Simulation summary

compound	space group	case	theory	remark	formation energy [eV]
Sc$_{4}$SbS$_{3}$	P6$_{3}$/mmc	neutral Sc antisite on the Sb site, pure-element reservoirs, 48-atom supercell	HSE06 hybrid DFT	doubtful: it includes the strain energy of another functional's geometry	3.13